Lu2ReIr3 (space group P63/mmc) by DFT (r2SCAN) => elastic shear modulus 94 GPa, modulus of elasticity 247 GPa
cubic ScHfRu$_2$ (space group Fm$\bar{3}$m, cubic) by DFT (r2SCAN) => elastic shear modulus 88 GPa, modulus of elasticity 228 GPa